Calculated properties

| Formula | System | Functional | Remark | W 4f7/2 core-level binding energy relative to E_F (calibrated against one experimental peak) [eV] | E_B(W 4f7/2) − E_B(substrate W 4f7/2) [eV] |
|---|---|---|---|---|---|
| uncovered (110) face of tungsten | surface W atom (bonded to 10 W, and to Cl and Al of the adsorbate; 0.1 Å above the adsorbate-free surface's top heavy atom) beside intact adsorbed AlMe2Cl, adsorbed at an areal density of 0.88/nm² | PBEsol ΔSCF on r²SCAN+rVV10 geometries | its lab check passed, but had no case like this; at best metastable, as a reacted form is lower | 31.35 | -0.04 |